Within phonons at Γ and the response to a field (r2SCAN), triclinic Mo2RbO4 (P1) (temperature: 900, bands: hse06, carriers: electrons, doping: 19) is found to have a static dielectric constant used in AMSET of 31.2 and an effective PO phonon energy ħω_PO of 31 meV.
monoclinic Te5S (C2) (temperature: 600, bands: hse06, carriers: electrons, doping: 19) was studied in phonons at Γ and the response to a field (r2SCAN+rVV10), where its static dielectric constant used in AMSET equals 30.1 and its effective PO phonon energy ħω_PO equals 14 meV.
Within phonons at Γ and the response to a field (r2SCAN+rVV10), rhombohedral ordered PbAs0.25P0.75 (R-3) is found to have a static dielectric constant used in AMSET of 12.1 and an effective PO phonon energy ħω_PO of 25 meV.
Within phonons at Γ and the response to a field (r2SCAN+rVV10), rhombohedral Pb2PoTe (R-3m) (temperature: 300, bands: hse06, carriers: holes, doping: 19) is found to have a static dielectric constant used in AMSET of 433.6 and an effective PO phonon energy ħω_PO of 13 meV.
rhombohedral YTlTe2 (R-3m) (temperature: 600, bands: hse06, carriers: holes, doping: 19) was studied in phonons at Γ and the response to a field (r2SCAN+rVV10), where its static dielectric constant used in AMSET equals 19.7 and its effective PO phonon energy ħω_PO equals 16 meV.
Within phonons at Γ and the response to a field (r2SCAN+rVV10), monoclinic ordered Hg0.25Zn0.75Sb2 (P2_1) (temperature: 600, bands: hse06, carriers: electrons, doping: 19) is found to have a static dielectric constant used in AMSET of 15.1 and an effective PO phonon energy ħω_PO of 11 meV.
Within phonons at Γ and the response to a field (r2SCAN+rVV10), rhombohedral InYS2 (R-3m) (temperature: 600, bands: hse06, carriers: holes, doping: 19) is found to have a static dielectric constant used in AMSET of 36.8 and an effective PO phonon energy ħω_PO of 24 meV.
Y3InSe6 (Cmc21) was studied in phonons at Γ and the response to a field (r2SCAN+rVV10), where its static dielectric constant used in AMSET equals 13.7 and its effective PO phonon energy ħω_PO equals 27 meV.
monoclinic AlBa3N3 (P2_1/c) (temperature: 900, bands: hse06, carriers: holes, doping: 19) was studied in phonons at Γ and the response to a field (r2SCAN), where its static dielectric constant used in AMSET equals 24.1 and its effective PO phonon energy ħω_PO equals 45 meV.
Within phonons at Γ and the response to a field (r2SCAN+U), Zn2Mo3O8 (P63mc) is found to have a static dielectric constant used in AMSET of 13.4 and an effective PO phonon energy ħω_PO of 61 meV.
Within phonons at Γ and the response to a field (r2SCAN), monoclinic Sn4PbZnNa2 (Cc) (temperature: 600, bands: hse06, carriers: holes, doping: 19) is found to have a static dielectric constant used in AMSET of 32.6 and an effective PO phonon energy ħω_PO of 12 meV.
AgBiTeSe (R3m) (temperature: 300, bands: hse06, carriers: holes, doping: 19) was studied in phonons at Γ and the response to a field (r2SCAN+rVV10), where its static dielectric constant used in AMSET equals 77.3 and its effective PO phonon energy ħω_PO equals 15 meV.